DFT results

1. Cu<sub>7</sub>Se<sub>4</sub>Tl (space group #8): DFT-r2SCAN density 7.51 g/cc, ΔE vs. competing phases 32 meV per atom, E<sub>coh</sub> 3.47 eV/atom [experiment: Cu7Se4Tl (crookesite): density = 7.443 g/cm³ (calculated from X-ray cell)]
2. MnSe<sub>4</sub>Sn<sub>3</sub> (space group #146): DFT-r2SCAN density 5.55 g/cc, ΔE vs. competing phases 150 meV per atom, E<sub>coh</sub> 3.32 eV/atom
3. BeMn<sub>2</sub>N<sub>3</sub> (space group #119): r²SCAN+rVV10 density 4.70 g/cc, ΔE vs. competing phases 232 meV per atom, E<sub>coh</sub> 4.76 eV/atom, electronic DOS g(E<sub>F</sub>) 0.48 per eV per atom
4. Cs2HgI4 (space group Fd-3m): r²SCAN+rVV10 density 4.31 g/cc, ΔE vs. competing phases 114 meV per atom, E<sub>coh</sub> 2.24 eV/atom
5. Ca<sub>2</sub>N<sub>3</sub>P (space group #64): DFT-r2SCAN density 3.38 g/cc, ΔE vs. competing phases -228 meV per atom, E<sub>coh</sub> 4.98 eV/atom
6. RuO(SO4) (space group C2/c): DFT-r2SCAN density 4.21 g/cc, ΔE vs. competing phases -41 meV per atom, E<sub>coh</sub> 4.57 eV/atom
7. P<sub>2</sub>S<sub>19</sub> (space group #146): r²SCAN+D4 density 1.76 g/cc
8. Cu<sub>8</sub>Na<sub>2</sub>Se<sub>5</sub> (space group #156): DFT-HSE06 density 5.71 g/cc, ΔE vs. competing phases 38 meV per atom